At the DFT-PBEsol level, HfSiC2 (R3m) shows a volume per atom of 13 Å3/atom.